DFT results

Crystal & Space group & System & Theory & Remark & Result \\
\hline
MgGeAs2 & I-42d & Ge on As's site & hybrid DFT (HSE06) & - & emission width at 300 K (electron capture at charge 0) 0.27 eV \\
dolomite-type CaSn(BO$_3$)$_2$ & - & Al$_{\mathrm{Sn}}$ center & r²SCAN with HSE06 band edges & further charges may be stable & emission width at 300 K (electron capture at charge 0) 0.86 eV \\
GaAl$_3$As$_4$ & P$\bar{4}$3m, cubic & O$_{\mathrm{As}}$ center & r²SCAN with HSE06 band edges & - & emission width at 300 K (hole capture at charge 0) 0.40 eV \\
HgBeS$_2$ & Pna2$_1$, orthorhombic & Co$_{\mathrm{Hg}}$ center & r²SCAN with HSE06 band edges & further charges may be stable & emission width at 300 K (electron capture at charge +1) 0.28 eV \\
tribarium silicate (Ba$_3$SiO$_5$) & I4/mcm, tetragonal & As$_{\mathrm{Si}}$ center & r²SCAN with HSE06 band edges & further charges may be stable & emission width at 300 K (hole capture at charge -1) 0.71 eV \\
bismuth pyrotitanate (Bi$_2$Ti$_2$O$_7$) & C2/m, monoclinic & substitutional vanadium on the Ti site & r²SCAN with HSE06 band edges & - & emission width at 300 K (hole capture at charge 0) 0.67 eV \\
luzonite-type InGa$_3$As$_4$ & - & V$_{\mathrm{Ga}}$ center & r²SCAN+rVV10 with HSE06 band edges & - & emission width at 300 K (electron capture at charge -1) 0.22 eV \\
Ba2GeSb4S10 & P42/mbc & S vacancy, site 16i at 0.02 0.32 0.13 & r²SCAN+rVV10 with HSE06 band edges & further charges may be stable & emission width at 300 K (electron capture at charge +2) 0.45 eV \\